Q: What does rSCAN give for Ba2ZnAu (P3m1, No. 156)?
A: The enthalpy of formation is -0.32 eV/atom.

Q: What does RS-DDH give for Rb2TiCl6 (P-3m1, No. 164) (in the unit cell of Cs2TiCl6)?
A: The theoretical energy gap is 4.94 eV.

Task: estimate the PET-OMat-S (machine-learned potential) result for Al5P4Sb (I-4).
Answer: K0 74 GPa

Task: estimate the DFT (LDA) result for Ge2Si (I41/amd, No. 141).
Answer: theoretical energy gap 0.38 eV